## W [Im-3m], S trapped at a vacancy
r2SCAN results
remark: not checked against measurements
log₁₀ cv for 50% S trapping at 100 °C (cv in vacancies per host atom): -96.0
log₁₀ cv for 50% S trapping at 400 °C (cv in vacancies per host atom): -53.8
log₁₀ cv for 50% S trapping at 800 °C (cv in vacancies per host atom): -34.3

## aluminum arsenide (AlAs), Co_Al, lowest-energy configuration for each charge state
DD-r²SCAN results
remark: not checked against measurements
acceptor ionization energy (0/-): 0.38 eV
pressure coefficient of ε(0/-1) − EV: 9 meV/GPa
rate of change with pressure of EC − ET for the (0/-1) level: -28 meV/GPa

## gas-phase ion-pair formation e⁻ + SnF4(thf) → SnF3(thf)⁺ + F⁻ + e⁻, thf: tetrahydrofuran
B2GP-PLYP-D3(BJ)//ωB97X-D3(BJ) results
remark: not checked against measurements
0 K thermochemical limit for the reaction: 8.77 eV

## indium arsenide (InAs), C_As, atoms exchanged with reservoirs of the pure elements
rev-vdW-DF2 with HSE06 band edges results
remark: not checked against measurements
formation energy (EF = Eg/2): 3.00 eV
favored charge state for the Fermi level at the gap center: -1 e

## [TiO(SO4)(H2O)4](aq) + HSO4⁻(aq) + H⁺(aq) ⇌ [Ti(SO4)2(H2O)4](aq) + H2O, ligand, in any protonation state: sulfate
PBE0-D3(BJ)/SMD//B3LYP-D4 with no outer waters and a literature proton hydration energy results
remark: not checked against measurements, and ωB97M-V/SMD's mean absolute error on binding constants is 8.1 log units
decadic logarithm of Keq at 25 °C: -4.5

## gaseous Mo(CNMe)⁺, sextet, cation of: (methyl isocyanide)molybdenum
ωB97X-D3(BJ) results
zero-point energy: 1.291 eV
harmonic wavenumber of the lowest-frequency vibration: 133 1/cm
maximum harmonic vibrational wavenumber: 3195 1/cm

## Si(111), with one H on each top Si atom, etch step (*Si)3SiH + H2O2(g) → (*Si)3Si(OH) + H2O(g) (H2O2 replacing H), 1.15 nm² cell
rev-vdW-DF2//r²SCAN+rVV10 results
remark: not checked against measurements
ΔE (separated reactants → separated products): -4.03 eV

## cubic boron arsenide, Mo_B, defect charge +1, spin moment 2 μB, concentration 1·10²⁰ cm⁻³, RTA solution at T = 300 K, neglecting scattering by free electrons and holes
HSE06 (partly with r²SCAN force constants) + T-matrix and Boltzmann transport results
remark: the same calculation in r2SCAN missed its lab check on dopants that give free carriers; leaves out scattering by the defect's spin or reorientation; from a small supercell, whose images affect the defect strongly
frequency below which phonons contribute 50% of κL: 3.5 THz
cutoff phonon mean free path for 50% accumulation of κ_lat: 140 nm

## indium phosphide (InP), Ru hopping between interstitial positions, path: the lowest for long-range travel, charge 0
HSE06 results
remark: a rival form or path lies close; the same calculation in r2SCAN missed its lab check
pressure derivative of the migration barrier, dE_m/dP: 2.0 Å³
lowest slope of migration energy vs. tensile biaxial strain in the (001) plane among hop orientations: -17 meV/%
strain derivative of the migration barrier for biaxial strain in the (001) plane (tensile positive), maximum over orientations: 10 meV/%
min. dE_m/dε over orientations (uniaxial stress ∥ [110], tensile ε > 0): -31 meV/%
highest change in migration barrier per unit tensile strain over all orientations, uniaxial stress along [110]: 14 meV/%

## amorphous In-Ga-Zn oxide (In:Ga:Zn = 4:2:3), O atom (bonded to 1 In and 2 Ga at 1.85 to 2.05 Å), defect-free, quenched sample 1
LAK on r²SCAN geometries results
remark: such values missed their lab check; a learned potential made the glass
¹⁷O NMR quadrupolar coupling parameter C_Q: 5.48 MHz

## amorphous In-Ga-Zn oxide (In:Ga:Zn = 1:1:2), O atom (bonded to 1 Ga and 2 Zn; 2.92 Å from the defect) at interstitial H (charge -1; as a hydroxyl; nearest metals Zn at 2.4 Å, Ga at 2.6 Å, Ga at 2.7 Å, Zn at 3.0 Å and Ga at 3.0 Å)
r2SCAN results
remark: such values missed their lab check; a learned potential made the glass; metals trap two of the electrons, and in HSE06 such forms are almost never as stable as charge +1; the sign means little, as η is near 1
¹⁷O NMR quadrupolar coupling parameter C_Q: 4.49 MHz
quadrupole asymmetry parameter η: 0.91

## polar o-ZrO2 with 12.5% of the cations replaced by Yb and 3.12% of the O sites left vacant as compensation, zero pressure, single Zr28Yb4O62 SQS realization, lowest switching path found with all atoms free to move independently, 32 f.u.
PBEsol results
remark: not checked against measurements
switching barrier Eb: 5.0 meV per formula unit

## adsorbed H2Se on a fluorinated monoclinic HfO2 (-111) surface carrying 18.3 F atoms per nm², molecularly adsorbed at 0.76 per nm²
r²SCAN+rVV10 results
remark: the surface is metastable, as it has a lower form; a bond of the surface opens
E_def,surf: 0.39 eV
adsorbate deformation energy: 0.00 eV
interaction energy of adsorbate and substrate frozen in their adsorbed geometries: -1.02 eV
nonlocal dispersion contribution to the adsorption energy: -0.22 eV
zero-point energy change upon adsorption (ΔZPE): 0.09 eV
highest normal-mode wavenumber of the adsorbate in the harmonic approximation: 2434 1/cm

## aqueous cleavage of the Si-Si bond of Si(SiH3)(CH3)(OH)-SiH3 (a cluster model of silicon with carbon) by F⁻, plus 3 explicit H2O, etchant conc. 1 M, proceeding associatively
DLPNO-CCSD(T)/CBS//B3LYP-D4 plus ωB97M-V/SMD solvation results
remark: this method missed its lab check; the change with temperature is unreliable
log10 of the Eyring rate constant per bond (s⁻¹) at 80 °C and 1 M etchant: 1.6

## amorphous multicomponent oxide with In, Ga and Zn cations in a mole ratio of 5:1:3, O atom (bonded to 1 In, 1 Ga and 1 Zn; 3.90 Å from the defect) at an O vacancy (charge +2; the missing O was bonded to 3 In; nearest metals In at 2.1 Å, In at 2.4 Å, In at 2.5 Å, Ga at 3.1 Å and Zn at 3.5 Å)
LAK on r²SCAN geometries results
remark: such values missed their lab check; a learned potential made the glass
¹⁷O NMR quadrupolar coupling parameter C_Q: 5.38 MHz

## gaseous MgCl(OMe)
PBE0-D3(BJ) results
distance from the central Mg to the ligand Cl atom: 2.176 Å
distance from the central Mg to the ligand O atom: 1.749 Å
IAO atomic charge at the Mg centre: 1.68 e
Bader charge of the central Mg atom: 1.73 e